Calculated properties

bare amorphous InGaZnO4 substrate, surface Ga atom (bonded to 4 O, and to N of the adsorbate; 2.0 Å below the adsorbate-free surface's top heavy atom) beside intact adsorbed Sn(NMe2)4, coverage 0.86 per nm² / PBEsol ΔSCF on r2SCAN+rVV10 geometries (remark: its lab check passed, but had no case like this; one small patch, and a learned potential made the glass; its calibration, in a metal, may not carry over) / Ga 2p3/2 XPS binding energy referred to the vacuum level of the surface before adsorption and calibrated to a single measured peak 1122.91 eV